Simulation summary

gas-phase dissociative ionization e⁻ + CaMe → Ca + CH3⁺ + 2 e⁻
functional: PBE0-D3(BJ)//ωB97X-D3(BJ)
remark: not checked against measurements
thermodynamic threshold energy at 0 K: 11.58 eV

gas-phase dissociative electron attachment e⁻ + disilazane → SiH3NHSiH2⁻ + H
functional: r²SCAN-D4//ωB97X-D3(BJ)
remark: not checked against measurements
thermodynamic threshold energy at 0 K: 2.41 eV

gas-phase dissociative electron attachment e⁻ + SiMe2Cl2 → SiMeCl2 + CH3⁻
functional: ωB97M-V//ωB97X-D3(BJ)
remark: not checked against measurements
thermodynamic threshold energy at 0 K: 4.01 eV

RuH(PF3)2⁺ formation from gas-phase RuH2(PF3)2 (e⁻ + RuH2(PF3)2 → RuH(PF3)2⁺ + H + 2e⁻)
functional: r²SCAN-D4//ωB97X-D3(BJ)
remark: not checked against measurements
thermodynamic threshold energy at 0 K: 9.98 eV

dissociative electron capture by gaseous S(O)H to give SH + O⁻
functional: PBE0-D3(BJ)//ωB97X-D3(BJ)
remark: not checked against measurements
thermodynamic threshold energy at 0 K: 2.88 eV

EI fragmentation GaH(PH3) + e⁻ → [PH3]⁺ + GaH + 2e⁻ (gas phase)
functional: B2GP-PLYP-D3(BJ)//ωB97X-D3(BJ)
remark: not checked against measurements
thermodynamic threshold energy at 0 K: 9.94 eV

gas-phase reaction e + SnBrI2 → SnBrI + I⁺ + 2e
functional: ωB97M-V//ωB97X-D3(BJ)
remark: not checked against measurements
thermodynamic threshold energy at 0 K: 11.21 eV

dipolar dissociation (DD) channel e⁻ + CFClBrI → Cl⁻ + [CFBrI]⁺ + e⁻ (gas phase)
functional: r²SCAN-D4//ωB97X-D3(BJ)
remark: not checked against measurements
thermodynamic threshold energy at 0 K: 7.25 eV

the gas-phase ion-pair formation e⁻ + As(tBu)Cl2 → AsCl2⁻ + tBu⁺ + e⁻
functional: B2GP-PLYP-D3(BJ)//ωB97X-D3(BJ)
remark: not checked against measurements; a ground state's spin is unsure
thermodynamic threshold energy at 0 K: 7.50 eV

dipolar dissociation (DD) channel e⁻ + ReI5 → I⁻ + [ReI4]⁺ + e⁻ (gas phase)
functional: ωB97M-V//ωB97X-D3(BJ)
remark: not checked against measurements
thermodynamic threshold energy at 0 K: 5.91 eV

gas-phase dissociative electron attachment e⁻ + MoCl(OMe) → Mo(OMe)⁻ + Cl
functional: CCSD(T)//ωB97X-D3(BJ)
remark: not checked against measurements
thermodynamic threshold energy at 0 K: 3.52 eV

gas-phase ion-pair formation e⁻ + SiMe(OMe) → SiMe⁺ + OCH3⁻ + e⁻
functional: B2GP-PLYP-D3(BJ)//ωB97X-D3(BJ)
remark: not checked against measurements
thermodynamic threshold energy at 0 K: 10.17 eV

the gas-phase ion-pair formation e⁻ + RuCl2Br → RuClBr⁺ + Cl⁻ + e⁻
functional: PBE0-D3(BJ)//ωB97X-D3(BJ)
remark: not checked against measurements
thermodynamic threshold energy at 0 K: 8.45 eV

gas-phase dissociative ionization e⁻ + ZnMe2(NCMe) → ZnMe2 + MeCN⁺ + 2 e⁻, NCMe: acetonitrile
functional: ωB97M-V//ωB97X-D3(BJ)
remark: not checked against measurements
thermodynamic threshold energy at 0 K: 12.02 eV

gas-phase dissociative electron attachment e⁻ + SiMe2F2 → SiMe2F + F⁻
functional: B2GP-PLYP-D3(BJ)//ωB97X-D3(BJ)
remark: not checked against measurements
thermodynamic threshold energy at 0 K: 3.60 eV

XeF2⁺ formation from gas-phase XeF3 (e⁻ + XeF3 → XeF2⁺ + F + 2e⁻)
functional: ωB97M-V//ωB97X-D3(BJ)
remark: not checked against measurements
thermodynamic threshold energy at 0 K: 12.48 eV

the gas-phase ion-pair formation e⁻ + HC3N → NCCC⁻ + H⁺ + e⁻, parent molecule: cyanoacetylene
functional: CCSD(T)//ωB97X-D3(BJ)
remark: not checked against measurements
thermodynamic threshold energy at 0 K: 15.06 eV

the gas-phase dissociative electron attachment e⁻ + Mo(NtBu)2(OH) → Mo(NtBu)2 + OH⁻
functional: PBE0-D3(BJ)//ωB97X-D3(BJ)
remark: not checked against measurements; a ground state's spin is unsure
thermodynamic threshold energy at 0 K: 3.14 eV

dissociative ionization of gaseous InBr3(C2H4) to InBr3⁺ + C2H4 + 2e⁻ by electron impact
functional: B2GP-PLYP-D3(BJ)//ωB97X-D3(BJ)
remark: not checked against measurements
thermodynamic threshold energy at 0 K: 10.68 eV

dissociative ionization of gaseous ScCl3(C2H4) to ScCl3⁺ + C2H4 + 2e⁻ by electron impact
functional: CCSD(T)//ωB97X-D3(BJ)
remark: not checked against measurements
thermodynamic threshold energy at 0 K: 11.95 eV

gas-phase dissociative ionization e⁻ + AlCl2(OiPr) → AlCl2 + OiPr⁺ (rearranged) + 2 e⁻
functional: PBE0-D3(BJ)//ωB97X-D3(BJ)
remark: not checked against measurements
thermodynamic threshold energy at 0 K: 10.28 eV

the gas-phase ion-pair formation e⁻ + SiF3(SMe) → SiF3⁻ + SMe⁺ + e⁻
functional: ωB97M-V//ωB97X-D3(BJ)
remark: not checked against measurements
thermodynamic threshold energy at 0 K: 10.71 eV

dissociative (e,2e) reaction of gas-phase C6F12O leading to atomic F and rearranged CF3CF2C(O)C(CF3)2⁺, parent molecule: perfluoro(2-methyl-3-pentanone)
functional: PBE0-D3(BJ)//ωB97X-D3(BJ)
thermodynamic threshold energy at 0 K: 12.47 eV

gas-phase ion-pair dissociation e⁻ + CH2(SiCl3)2 → SiCl3CHSiCl3⁺ (rearranged) + H⁻ + e⁻, parent molecule: bis(trichlorosilyl)methane
functional: B2GP-PLYP-D3(BJ)//ωB97X-D3(BJ)
remark: not checked against measurements
thermodynamic threshold energy at 0 K: 12.42 eV

the gas-phase dissociative ionization e⁻ + AlMe(OMe) → Al(OMe) + CH3⁺ + 2 e⁻
functional: B2GP-PLYP-D3(BJ)//ωB97X-D3(BJ)
remark: not checked against measurements
thermodynamic threshold energy at 0 K: 11.13 eV

gas-phase dissociative ionization e⁻ + SiH3(NEt2) → SiH2(NEt2) + H⁺ + 2 e⁻
functional: ωB97M-V//ωB97X-D3(BJ)
remark: not checked against measurements
thermodynamic threshold energy at 0 K: 17.24 eV

Pt(OAc)⁺ + OAc⁻ channel in the electron-impact ion-pair dissociation of gas-phase Pt(OAc)2
functional: PBE0-D3(BJ)//ωB97X-D3(BJ)
remark: not checked against measurements
thermodynamic threshold energy at 0 K: 9.65 eV

gas-phase dissociative ionization e⁻ + B(iPr)Cl2 → B(iPr)Cl⁺ + Cl + 2 e⁻
functional: r²SCAN-D4//ωB97X-D3(BJ)
remark: not checked against measurements
thermodynamic threshold energy at 0 K: 11.66 eV

gas-phase dissociative ionization e⁻ + GaMe2(SiCl3) → GaMe2 + SiCl3⁺ + 2 e⁻
functional: ωB97M-V//ωB97X-D3(BJ)
remark: not checked against measurements
thermodynamic threshold energy at 0 K: 10.89 eV

the gas-phase dissociative ionization e⁻ + GaMe3(OH2) → GaMe3 + H2O⁺ + 2 e⁻
functional: B2GP-PLYP-D3(BJ)//ωB97X-D3(BJ)
remark: not checked against measurements
thermodynamic threshold energy at 0 K: 12.86 eV

fragmentation of an isolated B(SiCl3)Cl2 molecule into BCl2⁻ and SiCl3 upon electron attachment
functional: B2GP-PLYP-D3(BJ)//ωB97X-D3(BJ)
remark: not checked against measurements
thermodynamic threshold energy at 0 K: 2.48 eV

the gas-phase dissociative electron attachment e⁻ + GeMe3I → GeMe3 + I⁻
functional: B2GP-PLYP-D3(BJ)//ωB97X-D3(BJ)
remark: not checked against measurements
thermodynamic threshold energy at 0 K: 0.31 eV